First-principles data

| compound | case | theory | remark | result |
|---|---|---|---|---|
| free pair of neutral carbon and rhodium atoms | lowest state found, head-on (180° c.m. scattering), c.m. energies | scalar-relativistic CCSD(T) | not checked against measurements | minimum internuclear distance at a collision energy of 1000 eV 0.4053 Å; minimum internuclear distance at a collision energy of 3000 eV 0.2617 Å |
| free pair of neutral helium and iridium atoms | lowest state found, head-on (180° c.m. scattering), c.m. energies | scalar-relativistic CCSD(T) | not checked against measurements | minimum internuclear distance at a collision energy of 300 eV 0.4741 Å; minimum internuclear distance at a collision energy of 1000 eV 0.3013 Å; minimum internuclear distance at a collision energy of 3000 eV 0.1847 Å |
| free pair of neutral tungsten and mercury atoms | lowest state found, head-on (180° c.m. scattering), c.m. energies | scalar-relativistic MP2 | not checked against measurements | minimum internuclear distance at a collision energy of 300 eV 1.018 Å |
| an isolated pair of neutral Ne and Ga atoms | lowest electronic state found, head-on collision, by centre-of-mass energy | scalar-relativistic CCSD(T) | not checked against measurements; less sure, as one determinant describes the pair poorly | minimum internuclear distance at a collision energy of 300 eV 0.634 Å |
| an isolated pair of neutral Ru and Sn atoms | lowest electronic state found, head-on collision, by centre-of-mass energy | scalar-relativistic ωB97M-V | not checked against measurements | minimum internuclear distance at a collision energy of 1000 eV 0.705 Å; minimum internuclear distance at a collision energy of 3000 eV 0.508 Å |
| free pair of neutral potassium and scandium atoms | lowest state found, head-on (180° c.m. scattering), c.m. energies | scalar-relativistic MP2 | not checked against measurements | minimum internuclear distance at a collision energy of 1 eV 2.670 Å; minimum internuclear distance at a collision energy of 3 eV 2.051 Å; minimum internuclear distance at a collision energy of 10 eV 1.641 Å; minimum internuclear distance at a collision energy of 30 eV 1.311 Å; minimum internuclear distance at a collision energy of 100 eV 0.966 Å; minimum internuclear distance at a collision energy of 300 eV 0.721 Å |
| free pair of neutral zirconium and gold atoms | lowest state found, head-on (180° c.m. scattering), c.m. energies | scalar-relativistic MP2 | not checked against measurements | minimum internuclear distance at a collision energy of 1 eV 1.933 Å; minimum internuclear distance at a collision energy of 3 eV 1.848 Å; minimum internuclear distance at a collision energy of 10 eV 1.675 Å; minimum internuclear distance at a collision energy of 30 eV 1.460 Å; minimum internuclear distance at a collision energy of 100 eV 1.198 Å; minimum internuclear distance at a collision energy of 300 eV 0.965 Å |
| free pair of neutral neon and lanthanum atoms | lowest state found, head-on (180° c.m. scattering), c.m. energies | scalar-relativistic Hartree-Fock | not checked against measurements | minimum internuclear distance at a collision energy of 1 eV 2.290 Å; minimum internuclear distance at a collision energy of 3 eV 1.959 Å; minimum internuclear distance at a collision energy of 10 eV 1.613 Å; minimum internuclear distance at a collision energy of 30 eV 1.292 Å; minimum internuclear distance at a collision energy of 100 eV 0.979 Å; minimum internuclear distance at a collision energy of 300 eV 0.749 Å |
| free pair of neutral phosphorus and lead atoms | lowest state found, head-on (180° c.m. scattering), c.m. energies | scalar-relativistic MP2 | not checked against measurements; lacks spin-orbit coupling, which matters here | minimum internuclear distance at a collision energy of 1 eV 1.847 Å; minimum internuclear distance at a collision energy of 3 eV 1.763 Å; minimum internuclear distance at a collision energy of 10 eV 1.594 Å; minimum internuclear distance at a collision energy of 30 eV 1.370 Å; minimum internuclear distance at a collision energy of 100 eV 1.088 Å |
| free pair of neutral magnesium and molybdenum atoms | lowest state found, head-on (180° c.m. scattering), c.m. energies | scalar-relativistic Hartree-Fock | not checked against measurements | minimum internuclear distance at a collision energy of 1000 eV 0.502 Å; minimum internuclear distance at a collision energy of 3000 eV 0.3302 Å |
| an isolated pair of neutral Cu and Sr atoms | lowest electronic state found, head-on collision, by centre-of-mass energy | scalar-relativistic PBE0 | not checked against measurements | minimum internuclear distance at a collision energy of 1000 eV 0.599 Å; minimum internuclear distance at a collision energy of 3000 eV 0.4167 Å |
| free pair of neutral argon and technetium atoms | lowest state found, head-on (180° c.m. scattering), c.m. energies | scalar-relativistic Hartree-Fock | not checked against measurements | minimum internuclear distance at a collision energy of 1000 eV 0.561 Å; minimum internuclear distance at a collision energy of 3000 eV 0.3835 Å |
| an isolated pair of neutral Xe and Re atoms | lowest electronic state found, head-on collision, by centre-of-mass energy | scalar-relativistic r²SCAN | not checked against measurements; lacks spin-orbit coupling, which matters here | minimum internuclear distance at a collision energy of 1 eV 2.564 Å; minimum internuclear distance at a collision energy of 3 eV 2.223 Å; minimum internuclear distance at a collision energy of 10 eV 1.882 Å; minimum internuclear distance at a collision energy of 30 eV 1.591 Å; minimum internuclear distance at a collision energy of 100 eV 1.287 Å |
| free pair of neutral carbon and niobium atoms | lowest state found, head-on (180° c.m. scattering), c.m. energies | scalar-relativistic ωB97M-V | not checked against measurements | minimum internuclear distance at a collision energy of 1 eV 1.287 Å; minimum internuclear distance at a collision energy of 3 eV 1.248 Å; minimum internuclear distance at a collision energy of 10 eV 1.153 Å; minimum internuclear distance at a collision energy of 30 eV 1.011 Å; minimum internuclear distance at a collision energy of 100 eV 0.808 Å; minimum internuclear distance at a collision energy of 300 eV 0.605 Å |
| free pair of neutral scandium and rubidium atoms | lowest state found, head-on (180° c.m. scattering), c.m. energies | scalar-relativistic PBE0 | not checked against measurements | minimum internuclear distance at a collision energy of 1 eV 2.414 Å; minimum internuclear distance at a collision energy of 3 eV 2.078 Å; minimum internuclear distance at a collision energy of 10 eV 1.726 Å; minimum internuclear distance at a collision energy of 30 eV 1.413 Å; minimum internuclear distance at a collision energy of 100 eV 1.081 Å; minimum internuclear distance at a collision energy of 300 eV 0.814 Å |
| free pair of neutral fluorine and xenon atoms | lowest state found, head-on (180° c.m. scattering), c.m. energies | scalar-relativistic CCSD(T) | not checked against measurements | minimum internuclear distance at a collision energy of 1 eV 1.833 Å; minimum internuclear distance at a collision energy of 3 eV 1.655 Å; minimum internuclear distance at a collision energy of 10 eV 1.421 Å; minimum internuclear distance at a collision energy of 30 eV 1.198 Å; minimum internuclear distance at a collision energy of 100 eV 0.956 Å; minimum internuclear distance at a collision energy of 300 eV 0.725 Å |
| free pair of neutral calcium and cadmium atoms | lowest state found, head-on (180° c.m. scattering), c.m. energies | scalar-relativistic ωB97M-V | not checked against measurements | minimum internuclear distance at a collision energy of 1 eV 2.629 Å; minimum internuclear distance at a collision energy of 3 eV 2.239 Å; minimum internuclear distance at a collision energy of 10 eV 1.771 Å; minimum internuclear distance at a collision energy of 30 eV 1.415 Å; minimum internuclear distance at a collision energy of 100 eV 1.085 Å; minimum internuclear distance at a collision energy of 300 eV 0.826 Å |
| free pair of neutral aluminum and bromine atoms | lowest state found, head-on (180° c.m. scattering), c.m. energies | scalar-relativistic ωB97M-V | not checked against measurements | minimum internuclear distance at a collision energy of 1 eV 1.671 Å; minimum internuclear distance at a collision energy of 3 eV 1.610 Å; minimum internuclear distance at a collision energy of 10 eV 1.466 Å; minimum internuclear distance at a collision energy of 30 eV 1.254 Å; minimum internuclear distance at a collision energy of 100 eV 0.955 Å; minimum internuclear distance at a collision energy of 300 eV 0.710 Å |
| free pair of neutral neon and silicon atoms | lowest state found, head-on (180° c.m. scattering), c.m. energies | scalar-relativistic Hartree-Fock | not checked against measurements | minimum internuclear distance at a collision energy of 1000 eV 0.342 Å; minimum internuclear distance at a collision energy of 3000 eV 0.2089 Å |
| free pair of neutral sulfur and vanadium atoms | lowest state found, head-on (180° c.m. scattering), c.m. energies | scalar-relativistic LDA | not checked against measurements | minimum internuclear distance at a collision energy of 1000 eV 0.4588 Å; minimum internuclear distance at a collision energy of 3000 eV 0.3013 Å |
| an isolated pair of neutral Te and Re atoms | lowest electronic state found, head-on collision, by centre-of-mass energy | scalar-relativistic Hartree-Fock | not checked against measurements | minimum internuclear distance at a collision energy of 1000 eV 0.754 Å; minimum internuclear distance at a collision energy of 3000 eV 0.555 Å |
| free pair of neutral sodium and copper atoms | lowest state found, head-on (180° c.m. scattering), c.m. energies | scalar-relativistic CCSD(T) | not checked against measurements | minimum internuclear distance at a collision energy of 1 eV 1.715 Å; minimum internuclear distance at a collision energy of 3 eV 1.566 Å; minimum internuclear distance at a collision energy of 10 eV 1.328 Å; minimum internuclear distance at a collision energy of 100 eV 0.860 Å; minimum internuclear distance at a collision energy of 300 eV 0.635 Å; minimum internuclear distance at a collision energy of 1000 eV 0.4262 Å |
| free pair of neutral bromine and strontium atoms | lowest state found, head-on (180° c.m. scattering), c.m. energies | scalar-relativistic Hartree-Fock | not checked against measurements | minimum internuclear distance at a collision energy of 1 eV 2.087 Å; minimum internuclear distance at a collision energy of 3 eV 1.994 Å; minimum internuclear distance at a collision energy of 10 eV 1.792 Å; minimum internuclear distance at a collision energy of 30 eV 1.518 Å; minimum internuclear distance at a collision energy of 100 eV 1.167 Å; minimum internuclear distance at a collision energy of 300 eV 0.878 Å |
| free pair of neutral rhodium and tellurium atoms | lowest state found, head-on (180° c.m. scattering), c.m. energies | scalar-relativistic r²SCAN | not checked against measurements | minimum internuclear distance at a collision energy of 1000 eV 0.715 Å; minimum internuclear distance at a collision energy of 3000 eV 0.516 Å |
| isolated neutral Mo–Mo atom pair | lowest state found, head-on (180° c.m. scattering), c.m. energies | scalar-relativistic ωB97M-V | not checked against measurements | minimum internuclear distance at a collision energy of 1000 eV 0.670 Å; minimum internuclear distance at a collision energy of 3000 eV 0.4755 Å |
| free pair of neutral osmium and gold atoms | lowest state found, head-on (180° c.m. scattering), c.m. energies | scalar-relativistic CCSD(T) | not checked against measurements | minimum internuclear distance at a collision energy of 300 eV 1.018 Å |
| free pair of neutral silicon and yttrium atoms | lowest state found, head-on (180° c.m. scattering), c.m. energies | scalar-relativistic r²SCAN | not checked against measurements | minimum internuclear distance at a collision energy of 1 eV 1.858 Å; minimum internuclear distance at a collision energy of 3 eV 1.756 Å; minimum internuclear distance at a collision energy of 10 eV 1.552 Å; minimum internuclear distance at a collision energy of 30 eV 1.312 Å; minimum internuclear distance at a collision energy of 100 eV 1.029 Å; minimum internuclear distance at a collision energy of 300 eV 0.752 Å |
| free pair of neutral copper and lanthanum atoms | lowest state found, head-on (180° c.m. scattering), c.m. energies | scalar-relativistic r²SCAN | not checked against measurements | minimum internuclear distance at a collision energy of 300 eV 0.868 Å; minimum internuclear distance at a collision energy of 1000 eV 0.641 Å; minimum internuclear distance at a collision energy of 3000 eV 0.459 Å |
| free pair of neutral titanium and tellurium atoms | lowest state found, head-on (180° c.m. scattering), c.m. energies | scalar-relativistic LDA | not checked against measurements | minimum internuclear distance at a collision energy of 1 eV 1.825 Å; minimum internuclear distance at a collision energy of 3 eV 1.764 Å; minimum internuclear distance at a collision energy of 10 eV 1.624 Å; minimum internuclear distance at a collision energy of 30 eV 1.410 Å; minimum internuclear distance at a collision energy of 100 eV 1.128 Å; minimum internuclear distance at a collision energy of 300 eV 0.858 Å |
| free pair of neutral barium and platinum atoms | lowest state found, head-on (180° c.m. scattering), c.m. energies | scalar-relativistic r²SCAN | not checked against measurements; lacks spin-orbit coupling, which matters here | minimum internuclear distance at a collision energy of 1 eV 1.850 Å; minimum internuclear distance at a collision energy of 3 eV 1.798 Å; minimum internuclear distance at a collision energy of 10 eV 1.676 Å; minimum internuclear distance at a collision energy of 30 eV 1.499 Å; minimum internuclear distance at a collision energy of 100 eV 1.257 Å |
| free pair of neutral copper and yttrium atoms | lowest state found, head-on (180° c.m. scattering), c.m. energies | scalar-relativistic MP2 | not checked against measurements | minimum internuclear distance at a collision energy of 1 eV 1.847 Å; minimum internuclear distance at a collision energy of 1000 eV 0.603 Å; minimum internuclear distance at a collision energy of 3000 eV 0.4202 Å |
| free pair of neutral carbon and titanium atoms | lowest state found, head-on (180° c.m. scattering), c.m. energies | scalar-relativistic Hartree-Fock | not checked against measurements | minimum internuclear distance at a collision energy of 3000 eV 0.1987 Å |